First-principles data

Q: What does r2SCAN give for a (10-17) slab of Ga3Zn3Nb in R-3m, rhombohedral?
A: The surface energy is 1.28 J/m^2.